Task: estimate the WC result for Ca3Ag3AsP2 in P-62m (remark: doubtful: it includes the strain energy of another functional's geometry).
Answer: enthalpy of mixing ΔH<sub>mix</sub> from the P-62m end members CaAgP and CaAgAs -1.044 meV per atom